DFT results

With a learned potential (on structures that it relaxed and DFT didn't), we obtain for monoclinic Ca2AlVO6 (space group Cc) (ion: H, by: interstitial, directions: 3) a migration barrier for interstitial H in all three directions, by a learned potential of 0.50 eV.